Formula & Space group & System & Functional & Electron affinity [eV] & observed \\
\hline
Ta2O5 & Cmmm & (010) surface, 13.0 Å film & PW91 & 4.65 & Ta2O5 (phase not stated): electron affinity 3.3 eV \\
ordered W$_{0.5}$Mo$_{0.5}$Te$_{2}$ & Pmma & atomically thin sheet, 2-layer slab & rev-vdW-DF2 & 3.98 & - \\